First-principles data

formula  symmetry  functional  remark  result
Hf2ZrSnS8  P1  vdW-DF  doubtful: it includes the strain energy of another functional's geometry  energy relative to the P2 order -0.310 meV/atom
CuMn2NbO6  R3  r²SCAN  -  mean electron effective mass 1.89 electron masses
tetragonal Ni2Mo2Si3Ge  P4mm  optPBE-vdW  -  density of states within about 0.2 eV of the Fermi level 0.759 states/eV per atom
tetragonal PbTaNO2  P4/mmm  SevenNet-l3i5 (machine-learned potential)  -  bulk modulus 198 GPa